## SnGeS2Se2 (space group C2)
PET-OMAD-S (machine-learned potential) results
remark: doubtful: it relaxed to a cell whose proportions differ from the given one's by over 8%
cell volume per atom: 23.7 Å³/atom

## NiPdZn2As2 (space group P-4m2), -0.75% [100] uniaxial strain
r2SCAN results
cell volume per atom: 16.1 Å³/atom

## AlB7N8 (space group P3m1), +0.5% equibiaxial strain in (0001)
PET-OMat-S (machine-learned potential) results
cell volume per atom: 6.6 Å³/atom

## Cd3Zn2Te5 (space group I-4m2)
PBEsol results
cell volume per atom: 31.6 Å³/atom

## VAg (space group P4/nmm), pressure: 16 GPa
r2SCAN results
cell volume per atom: 14.1 Å³/atom

## Mn2GaSi (space group Immm)
HSE06 results
remark: doubtful
cell volume per atom: 15.3 Å³/atom

## TiNbMoZn (space group P4mm)
r²SCAN+rVV10 results
cell volume per atom: 16.0 Å³/atom

## KCoS2 (space group R3m)
PET-OMat-S (machine-learned potential) results
cell volume per atom: 18.7 Å³/atom